Calculations on CoFe6 (space group R-3m) (at 3 GPa) with GGA-PBEsol yield a DOS within ~0.2 eV of E_F of 0.852 states/eV per atom, a near-E_F spin polarization of 34.48 %, a maximum local spin moment of 2.415 Bohr magnetons, a magnetocrystalline anisotropy energy (MAE, easy axis positive) of 0.004 meV/atom, a MAE density (easy axis if positive) of 0.052 MJ/m³ and a μ_orb of the most magnetic element of 0.046 Bohr magnetons.

Calculations on Pb4Ge3Sn (space group Cmm2) (+2% biaxial strain in the (100) plane) with optPBE-vdW yield a DOS within ~0.2 eV of E_F of 0.318 states/eV per atom.

Calculations on AlNiIrNb (space group P42/mmc) with SCAN yield a DOS within ~0.2 eV of E_F of 0.630 states/eV per atom.

With AM05, we obtain for RbIn2TiCl6 (space group R3) a DOS within ~0.2 eV of E_F of 0.685 states/eV per atom, a near-E_F spin polarization of 100 % and a maximum local spin moment of 0.957 Bohr magnetons.

With mBEEF, we obtain for ReW2SSe5 (space group Cm) (+3% biaxial strain parallel to (001), zero out-of-plane strain) a DOS within ~0.2 eV of E_F of 0.548 states/eV per atom.

With r2SCAN+SOC, we obtain for Ni4La2Sb2CN (space group C2/m) a DOS within ~0.2 eV of E_F of 0.674 states/eV per atom.

Calculations on Nb2Ni (space group I4/mcm) with r2SCAN+rVV10 yield a DOS within ~0.2 eV of E_F of 1.109 states/eV per atom.

Calculations on Zr2Al2TeSe (space group P4mm) (+2% isotropic strain within the (110) plane) with OFR2 yield a DOS within ~0.2 eV of E_F of 0.678 states/eV per atom, an energy difference ΔE with respect to the unstrained lattice of 4.244 meV/atom and a mean in-plane stress (negative in compression) of 1.613 GPa.

Calculations on Hf2ZnMgIr4 (space group I4/mmm) (same cell size and shape as Ir4MgZnAl2) with r²SCAN yield a DOS within ~0.2 eV of E_F of 0.153 states/eV per atom.

With GGA-PBEsol, we obtain for InBa2SbP (space group P21/m) a DOS within ~0.2 eV of E_F of 0.464 states/eV per atom.

With SCAN+rVV10, we obtain for W3TiHf2C2 (space group P3m1) (+1.5% isotropic strain within the (0001) plane) a DOS within ~0.2 eV of E_F of 0.906 states/eV per atom.

With HSE12s, we obtain for PtCo3Ge4 (space group C2/m) (same cell size and shape as Co3NiGe4) a DOS within ~0.2 eV of E_F of 0.233 states/eV per atom.